Calculated properties

Calculations on IrRuSc2 [Fm-3m] (at the lattice parameters of Sc2RuCo) with PBEsol yield a density of states within about 0.2 eV of the Fermi energy of 0.410 states/eV per atom and a Fermi-surface average of vF of 7.902 10⁵ m/s.
With r²SCAN, we obtain for LaAu5 [P4/mmm] a density of states within about 0.2 eV of the Fermi energy of 0.325 states/eV per atom, an unscreened plasma energy averaged over polarisation directions of 4.942 eV, a basal-plane Drude plasma energy ħω_p of 4.846 eV, a bare c-axis plasma frequency ωp,c of 5.130 eV, a directionally averaged resistivity–mean free path product of 15.92 10⁻¹⁶ Ω m² and a ρλ perpendicular to the c-axis of 16.67 10⁻¹⁶ Ω m².
Calculations on AlV3Nb2 [R-3m] (+1.2% (11-20) biaxial strain) with HSE12s yield a density of states within about 0.2 eV of the Fermi energy of 0.815 states/eV per atom, a strain-induced change in total energy of 3.261 meV/atom and an average of the two in-plane principal stresses (tension taken as positive) of 2.630 GPa.
With LDA, we obtain for RhAs (rhodium monoarsenide) [P6_3/mmc] a density of states within about 0.2 eV of the Fermi energy of 0.578 states/eV per atom and a Fermi-surface average of vF of 5.944 10⁵ m/s.
With r²SCAN+rVV10, we obtain for MnP-type NiSi [Pnma] (-1% uniaxial strain along [001]) a density of states within about 0.2 eV of the Fermi energy of 0.241 states/eV per atom, a strain-induced change in total energy of 0.492 meV/atom and an applied uniaxial stress (σ > 0 for tension) of -1.557 GPa.
With r²SCAN, we obtain for IrRuLaB2 [I-4m2] (at the lattice parameters of LaRuCoB2) a density of states within about 0.2 eV of the Fermi energy of 0.413 states/eV per atom, an unscreened plasma energy averaged over polarisation directions of 4.146 eV, a basal-plane Drude plasma energy ħω_p of 4.300 eV, a bare c-axis plasma frequency ωp,c of 3.821 eV, a directionally averaged resistivity–mean free path product of 14.85 10⁻¹⁶ Ω m² and a ρλ perpendicular to the c-axis of 13.86 10⁻¹⁶ Ω m².
Calculations on MoW2C2Si [Cm] with PBEsol yield a density of states within about 0.2 eV of the Fermi energy of 0.247 states/eV per atom, a VRH shear modulus G of 164.3 GPa, a Hill Young's modulus EH of 416.9 GPa, an unscreened plasma energy averaged over polarisation directions of 3.010 eV, a directionally averaged resistivity–mean free path product of 25.04 10⁻¹⁶ Ω m² and a ν (Hill average) of 0.268.
Calculations on Ni2B (dinickel boride) [C2/m] with AM05 yield a density of states within about 0.2 eV of the Fermi energy of 0.465 states/eV per atom.
With TM, we obtain for Sn2HgPbSe4 [Pmmm] a density of states within about 0.2 eV of the Fermi energy of 0.141 states/eV per atom.
With optB86b-vdW, we obtain for NiNbSi [P-62m] a density of states within about 0.2 eV of the Fermi energy of 0.811 states/eV per atom.
Calculations on LaPt3 [Pm-3m] (on the lattice of LaSn3) with SG4 yield a density of states within about 0.2 eV of the Fermi energy of 0.936 states/eV per atom.
Calculations on WPt5 [P-62m] (at 4.5 GPa) with LDA yield a density of states within about 0.2 eV of the Fermi energy of 1.039 states/eV per atom.
Calculations on RhNb [P4/mmm] ([100]–[001] shear strain: +1.2%) with SCAN+rVV10 yield a density of states within about 0.2 eV of the Fermi energy of 0.761 states/eV per atom, a Fermi-surface average of vF of 6.436 10⁵ m/s, a strain-induced change in total energy of 0.933 meV/atom and a shearing stress (τ) of 1.409 GPa.
Calculations on AlWMo [Cmcm] with optB88-vdW yield a density of states within about 0.2 eV of the Fermi energy of 0.577 states/eV per atom.
Calculations on PdAuZn [I4mm] with r²SCAN+rVV10 yield a density of states within about 0.2 eV of the Fermi energy of 0.303 states/eV per atom and a Fermi-surface average of vF of 8.742 10⁵ m/s.
Calculations on Ga2ZnMgSr [I-4m2] (1 GPa) with optB88-vdW yield a density of states within about 0.2 eV of the Fermi energy of 0.419 states/eV per atom.